First-principles data

When ordered Mg0.5Cd0.5Te0.5Se0.5 [Cc] is calculated with SCAN+rVV10 (remark: doubtful: it includes the strain energy of another functional's geometry), the energy of mixing from MgCdSe2 and MgCdTe2 in the I-42d structure is 8.283 meV/atom.